Calculated properties

SrAlO(BO3) in Pccn was studied in r2SCAN, where its bulk over shear modulus equals 3.12, its longitudinal sound speed equals 5.48 km/s, its transverse sound speed equals 2.60 km/s, its mean sound speed equals 2.92 km/s, its Debye temperature equals 369 K and its minimum lattice thermal conductivity equals 1.1 W/(m K).
Within r2SCAN, VMo4Rh5 in Pmmm (remark: metallic, and in good metals electrons carry most of the heat) is found to have a bulk over shear modulus of 2.01, a longitudinal sound speed of 6.52 km/s, a transverse sound speed of 3.57 km/s, a mean sound speed of 3.98 km/s, a Debye temperature of 488 K and a minimum lattice thermal conductivity of 1.3 W/(m K).
Within r2SCAN, Na3Sr in Immm (remark: metallic, and in good metals electrons carry most of the heat) is found to have a bulk over shear modulus of 1.97, a longitudinal sound speed of 3.15 km/s, a transverse sound speed of 1.73 km/s, a mean sound speed of 1.93 km/s, a Debye temperature of 164 K and a minimum lattice thermal conductivity of 0.30 W/(m K).
Yb7Ni4Sn13 in P4/m was studied in r2SCAN (remark: metallic, and in good metals electrons carry most of the heat), where its bulk over shear modulus equals 1.97, its longitudinal sound speed equals 3.59 km/s, its transverse sound speed equals 1.98 km/s, its mean sound speed equals 2.20 km/s, its Debye temperature equals 230 K and its minimum lattice thermal conductivity equals 0.51 W/(m K).
MnRh4Al3 in I4/mmm was studied in r2SCAN (remark: metallic, and in good metals electrons carry most of the heat), where its bulk over shear modulus equals 1.80, its longitudinal sound speed equals 6.50 km/s, its transverse sound speed equals 3.67 km/s, its mean sound speed equals 4.08 km/s, its Debye temperature equals 512 K and its minimum lattice thermal conductivity equals 1.4 W/(m K).
BaCdBiF in P4/nmm was studied in r²SCAN+rVV10, where its bulk over shear modulus equals 2.02, its longitudinal sound speed equals 3.06 km/s, its transverse sound speed equals 1.67 km/s, its mean sound speed equals 1.87 km/s, its Debye temperature equals 187 K and its minimum lattice thermal conductivity equals 0.40 W/(m K).
Cu2ZnSnTe2Se2 in C2 was studied in r²SCAN+rVV10, where its bulk over shear modulus equals 2.41, its longitudinal sound speed equals 3.98 km/s, its transverse sound speed equals 2.06 km/s, its mean sound speed equals 2.30 km/s, its Debye temperature equals 233 K and its minimum lattice thermal conductivity equals 0.52 W/(m K).
Ni3Te2 in P2_1/m was studied in r2SCAN (remark: metallic, and in good metals electrons carry most of the heat), where its bulk over shear modulus equals 2.09, its longitudinal sound speed equals 3.93 km/s, its transverse sound speed equals 2.12 km/s, its mean sound speed equals 2.37 km/s, its Debye temperature equals 273 K and its minimum lattice thermal conductivity equals 0.68 W/(m K).
Zr2NiAl in P-1 was studied in r2SCAN (remark: metallic, and in good metals electrons carry most of the heat), where its bulk over shear modulus equals 3.03, its longitudinal sound speed equals 5.35 km/s, its transverse sound speed equals 2.56 km/s, its mean sound speed equals 2.88 km/s, its Debye temperature equals 328 K and its minimum lattice thermal conductivity equals 0.85 W/(m K).
Cd2BeO3 in Cmc21 was studied in r2SCAN, where its bulk over shear modulus equals 3.27, its longitudinal sound speed equals 5.48 km/s, its transverse sound speed equals 2.55 km/s, its mean sound speed equals 2.88 km/s, its Debye temperature equals 373 K and its minimum lattice thermal conductivity equals 1.1 W/(m K).
Y4BiPSe2 in P2/m was studied in r²SCAN+rVV10 (remark: metallic, and in good metals electrons carry most of the heat), where its bulk over shear modulus equals 1.60, its longitudinal sound speed equals 4.81 km/s, its transverse sound speed equals 2.81 km/s, its mean sound speed equals 3.11 km/s, its Debye temperature equals 316 K and its minimum lattice thermal conductivity equals 0.67 W/(m K).
YBi2WO8 in Cmmm was studied in r2SCAN (remark: metallic, and in good metals electrons carry most of the heat), where its bulk over shear modulus equals 2.70, its longitudinal sound speed equals 5.24 km/s, its transverse sound speed equals 2.61 km/s, its mean sound speed equals 2.93 km/s, its Debye temperature equals 357 K and its minimum lattice thermal conductivity equals 0.98 W/(m K).